Simulation summary

DFT-HSE06 gives Sc4CaSrO8 (F-43m) (remark: doubtful: it includes the strain energy of another functional's geometry) an energy relative to the composition-weighted average of CaSc2O4 and SrSc2O4 in their Fd-3m forms of 3.366 meV atom⁻¹.